Formula & Space group & Case & Method & Remark & Result \\
\hline
YPd2Bi & P4/mmm & P4/mmm order with 67% unlike pairs & GGA-PBEsol & - & total-energy difference E − E(ordered Fm3̄m) 91.00 meV/atom \\
AlB2-type titanium diboride & - & +3.38% shear strain between [1-100] and [11-20] & r²SCAN & - & average nearest-neighbor distance ⟨d_NN⟩ 1.936 angstrom; shortest bond length from Ti to its first coordination sphere 2.355 angstrom; maximum first-shell bond length around titanium 2.396 angstrom \\
Sn2ZrS6 & - & sheet & r²SCAN & without LO-TO splitting & ω_max(Γ) 354 1/cm \\
Sn₂Cu₂AuNi₃ & Amm2 & - & optPBE-vdW & - & density of electronic states g(E) within roughly 0.2 eV on either side of the Fermi level 0.552 states/eV per atom \\
Sn₂CoMn & P6/mmm & spins up-up-down & LDA & doubtful & ΔE vs. the calculation with initially parallel spins 95.58 meV per Mn atom \\
beta-cesium tin bromide & - & +1.5% biaxial strain in the (001) plane & HSE & - & calculated band gap 1.24 eV \\
AlIrNbLi & F4̄3m & - & HSE & - & enthalpy of formation -0.84 eV per atom \\
La₂SbSe & Fd3̄m & - & GGA-PBEsol & - & density of electronic states g(E) within roughly 0.4 eV on either side of the Fermi level 0.432 states/eV per atom; total-energy difference E − E(ordered P4/mmm) -19.59 meV/atom \\